Computed values

At the HSE06 level, Hg3WN4 in #121 shows a computed bandgap of 0.78 eV.